Calculations on a Ti_Hf-Oᵢ pair in m-HfO₂ (charge +1, spin 1/2, about C1 symmetry, nucleus: O with 1 O at 1.36 Å, 1 Ti at 2.10 Å and 2 Hf at 2.35 to 2.37 Å, 1.36 Å from the atom with the most spin) with DD-PBE0 on HSE06 geometries yield an isotropic ¹⁷O hyperfine coupling a of -21.7 MHz, an axial ¹⁷O hyperfine coupling b (A∥ = a + 2b) of -39.0 MHz, a quadrupole coupling eQVzz/h of ¹⁷O of -15.0 MHz and a net spin on the atom (in its Voronoi cell) of 0.200 electrons.
With HSE06 hybrid DFT, we obtain for Rh_Ti in rutile (TiO₂) (charge +2, spin 3/2, about C2 symmetry, nucleus: O with 1 Rh at 1.97 Å and 2 Ti at 1.97 to 1.98 Å, 1.97 Å from the atom with the most spin, mean of 2 alike) (remark: the ground state is unsure) an isotropic ¹⁷O hyperfine coupling a of -0.37 MHz, an axial ¹⁷O hyperfine coupling b (A∥ = a + 2b) of -1.51 MHz, a quadrupole coupling eQVzz/h of ¹⁷O of -6.55 MHz, a field-gradient asymmetry η of 0.38, a net spin on the atom (in its Voronoi cell) of 0.023 electrons and a net p spin on the atom (in its PAW sphere) of 0.016 electrons.
With HSE06 hybrid DFT, we obtain for vanadium substituting for Zr in monoclinic ZrO₂ (charge -1, spin 1, about C1 symmetry, nucleus: O with 1 V at 2.02 Å and 2 Zr at 2.03 to 2.13 Å, 2.02 Å from the atom with the most spin) an isotropic ¹⁷O hyperfine coupling a of 1.11 MHz, an axial ¹⁷O hyperfine coupling b (A∥ = a + 2b) of -1.15 MHz, a quadrupole coupling eQVzz/h of ¹⁷O of -1.28 MHz, a field-gradient asymmetry η of 0.87, a net spin on the atom (in its Voronoi cell) of 0.013 electrons and a net p spin on the atom (in its PAW sphere) of -0.004 electrons.
With DD-PBE0 on HSE06 geometries, we obtain for Ag_Hf in ordered Hf₀.₅Zr₀.₅O₂ in Pc (polar orthorhombic phase, Hf and Zr in alternate (001) planes, charge +1, spin 1, about C1 symmetry, nucleus: O with 2 Hf at 2.09 to 2.13 Å, 1 O at 2.19 Å and 1 Zr at 2.20 Å, 6.3 Å from the atom with the most spin) (remark: a lower, rearranged state exists) an isotropic ¹⁷O hyperfine coupling a of -25.7 MHz, an axial ¹⁷O hyperfine coupling b (A∥ = a + 2b) of -29.1 MHz, a quadrupole coupling eQVzz/h of ¹⁷O of -4.94 MHz and a net spin on the atom (in its Voronoi cell) of 0.357 electrons.
With r²SCAN on HSE06 geometries, we obtain for a N_O-Zn_In pair in bixbyite In₂O₃ (charge -1, spin 1/2, on the In site with 6 O at a mean 2.19 Å, about C1 symmetry, nucleus: O with 3 In at 2.13 to 2.22 Å and 1 Zn at 2.20 Å, 2.92 Å from the atom with the most spin) (remark: in a test radical the isotropic part was over 25% off the all-electron value) an isotropic ¹⁷O hyperfine coupling a of -8.11 MHz and an axial ¹⁷O hyperfine coupling b (A∥ = a + 2b) of -4.65 MHz.
Calculations on a C_O-Ca_Ga pair in monoclinic Ga₂O₃ (charge 0, spin 1/2, on the O site with 3 Ga at a mean 1.91 Å and the Ga site with 6 O at a mean 2.00 Å, about C1 symmetry, nucleus: O with 1 C at 1.42 Å and 2 Ga at 1.91 to 2.18 Å, 1.42 Å from the atom with the most spin) with r²SCAN on HSE06 geometries (remark: in a test radical the isotropic part was over 25% off the all-electron value) yield an isotropic ¹⁷O hyperfine coupling a of -29.4 MHz and an axial ¹⁷O hyperfine coupling b (A∥ = a + 2b) of -22.6 MHz.
Calculations on an Al_Si-P_Si pair in hafnon (HfSiO₄) (charge -1, spin 1/2, about C1 symmetry, nucleus: O with 1 P at 1.60 Å and 2 Hf at 2.20 to 2.33 Å, 1.6 Å from the atom with the most spin) with HSE06 hybrid DFT (remark: this charge is never the stable one) yield an isotropic ¹⁷O hyperfine coupling a of -22.2 MHz, an axial ¹⁷O hyperfine coupling b (A∥ = a + 2b) of -4.61 MHz, a quadrupole coupling eQVzz/h of ¹⁷O of -5.98 MHz, a field-gradient asymmetry η of 0.38, a net spin on the atom (in its Voronoi cell) of 0.029 electrons and a net s spin on the atom (in its PAW sphere) of 0.002 electrons.
With r²SCAN on HSE06 geometries, we obtain for a Li_Zn-Na_Zn pair in ZnO (charge -1, spin 1/2, about C1 symmetry, nucleus: O with 4 Zn at 1.95 to 1.99 Å, 3.0 Å from the atom with the most spin) (remark: in a test radical the isotropic part was over 25% off the all-electron value) an isotropic ¹⁷O hyperfine coupling a of -3.29 MHz and an axial ¹⁷O hyperfine coupling b (A∥ = a + 2b) of -6.52 MHz.